Calculated properties

SrCaI4 (space group P2/m) | rVV10 | volume per atom 42 Å3/atom
Hg2SnPbS2 (space group Pm) | rVV10 | calculated bandgap energy 0.0 eV
SrNi2Si2 (space group I4/mmm) | PBEsol (remark: without LO-TO splitting) | highest Γ-point phonon frequency 352 1/cm
Hg3SSeTe (space group P3m1) | Stillinger-Weber (force field) | Hill shear modulus 16.79 GPa | VRH Young's modulus 45.37 GPa | C11 72.13 GPa | C12 39.03 GPa | C13 38.14 GPa | C33 82.47 GPa
BaAg₂Te₂ (space group I4/mmm, #139) | PET-OMAD-S (machine-learned potential) | incompressibility 45 GPa
KSrSb (space group P4/nmm, #129) | r2SCAN | volume per atom 44 Å3/atom
PbCO2Cl (space group C2/m), +2% biaxial strain in the (010) plane | vdW-DF-C09 | E_strained − E_unstrained 3.965 meV/atom | mean in-plane stress (negative in compression) 1.874 GPa
BaAgAl₆ (space group P4/mmm, #123) | PBEsol | incompressibility 65 GPa